| Compound | Space group | Case | Method | Remark | Result |
|---|---|---|---|---|---|
| ordered Hf$_{0.5}$Zr$_{0.5}$O$_{2}$ | Pc | pair made of strontium replacing hafnium and titanium replacing hafnium, ordered alloy, lowest-energy configuration for each charge state | r²SCAN | the pair may not be bound; the supercell may bias an open shell's anisotropy; not checked against measurements | minimum eigenvalue of the elastic dipole tensor P(q = -4), electron chemical potential at the VBM (positive for a defect that expands the host) 14.4 eV; intermediate principal component of the defect elastic dipole in charge state -4, Fermi energy at the valence-band maximum, positive for a defect that expands the host 27.3 eV; largest principal value of the elastic dipole tensor in charge state -4 with the Fermi level at the VBM (positive for lattice expansion) 39.1 eV |
| wurtzite-type Al$_{0.86}$Sc$_{0.14}$N(0001) capacitor with N-terminated NbN(111) electrodes at zero bias | - | thickness 8 cation planes, zigzag-ordered alloy, rock-salt NbN electrode strained to the film, single domain, plane 1 adjacent to the interface the polarization points away from | r2SCAN+rVV10 | not checked against measurements; an electrode reconstructed; an interface reacted | mean QTAIM charge of the cations in cation plane 7 2.32 e; mean QTAIM charge of the cations in cation plane 8 2.32 e |
| a-SiO$_{2}$ with 2.1 OSiMe3/nm² and 2.1 OH/nm² | - | etch step (*O)3Si(OSi(CH3)3) + H2O(g) → (*O)2Si(OH)(OSi(CH3)3) + *OH (H2O breaking the Si-O back bond), initial d(Si-O) = 1.59, 1.61, 1.65, 1.65 Å at the reacting Si, 1.65 Å bond broken, cell area 1.45 nm² | transition-state theory on HSE06-D3(BJ)//r2SCAN+rVV10 with a ωB97M-V cluster correction | r2SCAN+rVV10 missed its lab check on barriers; one patch of a glass that a learned potential made; one site of one small amorphous model | log10 of the rate of passage through the TS in s⁻¹ per free site from the gas-phase reactant at 1 Torr and 25 °C -14.4; log10 of the rate of passage through the TS in s⁻¹ per free site from the gas-phase reactant at 1 Torr and 250 °C -7.6; log10 of the rate of passage through the TS in s⁻¹ per free site from the gas-phase reactant at 1 Torr and 600 °C -3.9; log10 of the elementary-step rate constant in s⁻¹ from the adsorbed state at T = 25 °C -9.2; log10 of the elementary-step rate constant in s⁻¹ from the adsorbed state at T = 250 °C -0.6; log10 of the elementary-step rate constant in s⁻¹ from the adsorbed state at T = 600 °C 3.9 |
| LaCl$_{3}$ (10$\bar{1}$0) | - | reaction La* + Cl* + NH3(g) → La(NH2)* + HCl(g) at a top La atom (originally bonded to 8 Cl), 1.96 nm² surface cell | ωB97M-V//r2SCAN+rVV10 | not checked against measurements | reaction energy for uptake of the ligand 1.24 eV |
| aqueous oxidation of the Si-C bond in Si(OH)$_{2}$F-CH$_{3}$, a cluster model of a low-k organosilicate, by H$_{2}$O$_{2}$ with F⁻ | - | 1 mol dm⁻³ preassociated etchant, 3 further water molecules treated explicitly, oxidation in more than one elementary step | ωB97M-V/SMD//B3LYP-D4 | this method missed its lab check; probably too high, as this functional overestimates saddles with a long O-O bond | E$_{el}$(TS2) − E$_{el}$(separated reactants) for C-O bond formation, Si-C and O-O bond cleavage and H transfer 89.3 kJ/mol |
| bromine-passivated Ge(100)-2×1 surface with one bromine atom on each dimer atom | - | etch step (*Ge)GeBr3 + HBr(g) → *GeH + GeBr4(g) (HBr breaking the last Ge-Ge back bond; once the site has reacted with 2 HBr), 1.28 nm² surface cell | r2SCAN+rVV10 | not checked against measurements; includes the strain of a crowded layer; may include the relief of strain in an etched pit | reaction energy ΔE$_{r}$ (free reactants → free products) -1.01 eV; energy of reaction from infinitely separated reactants to surface-bound products prior to desorption -1.45 eV; desorption energy of the gas-phase product 0.43 eV |
| cristobalite-like germanium diselenide | I$\bar{4}$2d | interstitial manganese atom | DD-RSH-CAM | a lower state may be missing; a further charge may be stable; this method missed its lab check | upper limit of the stable charge-state range 2 e; lower end of the stable charge-state range -2 e |
| gaseous SnMe3(CH2SiMe3) | - | name: trimethyl(trimethylsilylmethyl)tin | G0W0@ωB97X-D3(BJ)//ωB97X-D3(BJ) | not checked against measurements | electron binding energy of occupied level 8, numbered downward from the highest with degenerate levels taken together 14.4 eV; electron binding energy of occupied level 9, numbered downward from the highest with degenerate levels taken together 14.9 eV; electron binding energy of occupied level 10, numbered downward from the highest with degenerate levels taken together 15.4 eV; electron binding energy of occupied level 11, numbered downward from the highest with degenerate levels taken together 21.2 eV; electron binding energy of occupied level 12, numbered downward from the highest with degenerate levels taken together 21.8 eV; electron binding energy of occupied level 13, numbered downward from the highest with degenerate levels taken together 22.3 eV |
| wurtzite aluminum nitride | - | pair made of yttrium replacing aluminum and a missing nitrogen atom, charge +2, spin 1/2, about Cs symmetry, nucleus: N with 4 Al at 1.85 to 1.94 Å, 1.85 Å from the atom with the most spin, mean of 2 alike | HSE06 | - | isotropic ¹⁴N hfcc 5.38 MHz; dipolar hyperfine coupling T of ¹⁴N (A∥ = A$_{iso}$ + 2T) 0.91 MHz; ¹⁴N nuclear quadrupole coupling constant 0.70 MHz; quadrupolar asymmetry parameter η$_{Q}$ 0.52; Voronoi spin population of the atom 0.018 electrons; local s-channel spin population (PAW-sphere projection) 0.002 electrons |
| *CH$_{3}$CCH → *CH$_{3}$CC + *H over W(110) | - | - | harmonic transition-state theory on rev-vdW-DF2 | this method missed its lab check on barriers | log10 of the forward rate constant in s⁻¹ at 200 °C 2.9; log10 of the forward rate constant in s⁻¹ at 300 °C 4.8; log10 of the forward rate constant in s⁻¹ at 400 °C 6.1; log10(k$_{rev}$/s⁻¹) at 300 °C, per site at unit coverages 3.7; reactive sticking coefficient at 300 °C (log10) 0.0 |
| amorphous phase of In-Ga-Zn-O with 5:1:3 cation stoichiometry | - | In atom (bonded to 5 O; 3.76 Å from the defect) at an O vacancy holding two H (charge 0; as two H on metals; the missing O was bonded to 2 In and 2 Zn; nearest metals In at 2.1 Å, Zn at 2.3 Å, In at 2.4 Å, Zn at 2.6 Å and Zn at 3.7 Å) | r²SCAN | not checked against measurements; a learned potential made the glass; with the core hole its sign may differ | In 1s XPS binding energy shift (initial-state approximation) referenced to the mean of all In sites in the defect-free film -0.10 eV; change in the atom's initial-state In 1s binding energy on introducing the defect -0.17 eV |
| rutile germania | - | chromium replacing germanium, charge 0, spin 1, about D2h symmetry, nucleus: Ge with 6 O at 1.87 to 1.91 Å, 3.43 Å from the atom with the most spin, mean of 4 alike | PBEsol on HSE06 geometries | - | e²qQ/h of ⁷³Ge 16.0 MHz; Voronoi spin population of the atom 0.003 electrons |
| amorphous In-Zn-O with In:Zn = 1:2 | - | Zn atom (bonded to 4 O; 2.50 Å from the defect) at interstitial H (charge +1; as a hydroxyl; nearest metals Zn at 2.3 Å, Zn at 2.5 Å, In at 2.7 Å, In at 2.7 Å and In at 2.7 Å) | LAK on r2SCAN geometries | such values missed their lab check; a learned potential made the glass | ⁶⁷Zn NMR quadrupolar coupling parameter C_Q -11.0 MHz |
| tetragonal (P42/nmc) Hf0.5Zr0.5O2 with Ge on 6.25% of the cation sites and Ti on 6.25% of the cation sites | - | stress-free, one quasi-random Hf14Zr14Ge2Ti2O64 cell | r2SCAN+rVV10 | - | ECN of Ti 5.3; mean Ti bond length 1.964 angstrom |
| an intermediate of the gas-phase ligand exchange Mo(CH2CHCH2)Cp(CO)2 + GeH4 → MoHCp(CO)2 + GeH3CH2CHCH2 | - | singlet, whose only reacting bonds are the old Mo-C and the new Mo-H | ωB97M-V//ωB97X-D3(BJ) | not checked against measurements | enthalpy relative to the separated reactants at 298 K 75.7 kJ/mol |
| interface-adjacent O vacancy for o-Hf$_{0.5}$Zr$_{0.5}$O$_{2}$(100) on a-Al$_{2}$O$_{3}$ | - | 1.3 Å from interface 1 in a-Al$_{2}$O$_{3}$, coordinated by 3 Al | HSE06 | one site in one model | net magnetic moment (spin only) in charge state +2 0.00 Bohr magnetons; minimum aluminum–aluminum separation across the vacancy in the +2 charge state 3.19 angstrom |
| cubic TaC (tantalum monocarbide) | Fm$\bar{3}$m | vacancy-mediated antimony diffusion, C-site species + V_C pair, chemical-potential range cut off by elemental precipitation or spontaneous vacancies, stability against other compounds not imposed | r²SCAN | this method missed its lab check; may not be converged with the cell's size; diffusion in real samples may be far faster | activation energy for diffusion including vacancy formation in the tantalum-rich limit 3.53 eV; activation energy for diffusion including vacancy formation in the carbon-rich limit 4.16 eV |
| hydrolytic cleavage of the aluminum–nitrogen bond of the AlN model compound Al(OH)$_{2}$(H$_{2}$O)-NH$_{2}$ by H$_{3}$O⁺ in aqueous acid | - | 3 extra explicit H2O, [etchant] = 1 M, hydrolysis pathway | LC-ωPBE-D3(BJ)/SMD//B3LYP-D4 | this method missed its lab check; includes the metal's uptake of water; the metal may hold too few waters | Gibbs free energy of the reactant complex relative to the separated reactants at 25 °C -3.2 kJ/mol; Gibbs energy of the transition state relative to the separated reactants (Al-N breaking and H transfer, 25 °C) 37.6 kJ/mol; relative Gibbs energy of the post-reaction complex (25 °C, separated reactants as zero) -21.5 kJ/mol |
| bare (110)-oriented Mo | - | band of the Al-C stretch of CH3 bonded to Al (one mode per cell) at the reacting site after the step AlHMe2 → AlMe2* + H*, cell area 1.1 nm² | r2SCAN+rVV10 | such values missed their lab check in r2SCAN+rVV10; the product may have lower forms | ω$_{harm}$ 651 cm⁻¹; ω$_{harm}$ (D in place of H) 608 cm⁻¹ |
| amorphous phase of In-Ga-Zn-O with 1:2:1 cation stoichiometry | - | O atom (of a hydroxyl; neighbours Ga at 1.84 Å (which has 4 O), Zn at 2.11 Å (5 O); H at 0.989 Å; 0.99 Å from the defect) at an O vacancy holding two H (charge +2; as one H on metal and a hydroxyl; the missing O was bonded to 2 Ga and 1 Zn; nearest metals Ga at 1.7 Å, Zn at 2.1 Å, Ga at 2.9 Å, Ga at 3.1 Å and Zn at 3.3 Å) | HSE06 on r2SCAN geometries | such values missed their lab check; a learned potential made the glass; includes a lasting rearrangement of the glass | C_Q(¹⁷O) 5.92 MHz; η$_{Q}$ 0.74 |
| CuAu-ordered Ga$_{0.5}$Al$_{0.5}$As | P$\bar{4}$m2 | vanadium replacing gallium, ordered phase of the alloy | HSE06 | this method missed its lab check on levels | emission linewidth at 300 K for hole capture by the -1 charge state 0.24 eV |
| gaseous Al(SiH3)3 | - | name: tris(silyl)aluminium | binary-encounter-Bethe (BEB) theory on G0W0 levels//ωB97X-D3(BJ) | not checked against measurements | electron ionization (EI) cross-section peak energy 54 eV |
| hexagonal boron nitride | - | beryllium replacing boron, at the measured lattice, charge 0, spin 1/2, about C2v symmetry, nucleus: N with 2 B at 1.41 Å and 1 Be at 1.54 Å, 2.69 Å from the atom with the most spin, mean of 2 alike | HSE06 | - | nitrogen-14 hyperfine interaction tensor eigenvalue closest to zero -0.87 MHz; ¹⁴N HFC principal value A$_{ii}$ (second largest in magnitude) -1.19 MHz; ¹⁴N hyperfine A-tensor eigenvalue with the largest absolute value 7.10 MHz; core-polarization contribution to the ¹⁴N isotropic hyperfine coupling constant -2.75 MHz |
| alpha-gallium(III) nitride | - | pair made of aluminum replacing gallium and calcium replacing gallium, charge +1, spin 1, about C1 symmetry, nucleus: Ga with 4 N at 1.91 to 1.98 Å, 4.07 Å from the atom with the most spin | PBEsol on HSE06 geometries | - | ⁶⁹Ga quadrupolar coupling constant C$_{Q}$ 14.9 MHz; Voronoi spin population of the atom 0.000 electrons |